Calculated properties

crystal & space group & system & functional & DOS near E_F (about ±0.4 eV) [states/eV per atom] \\
\hline
Ga2In4N5As & P1 & neutral nitrogen monovacancy (VN) (site 4 of 5), periodic cell with 24 atoms & DFT-PBEsol & 0.173 \\
Ca2Cu3ZnGa4 & P-4m2 & neutral Ca-on-Ga antisite (site 2 of 3), 30-atom cell & optB88-vdW & 0.429 \\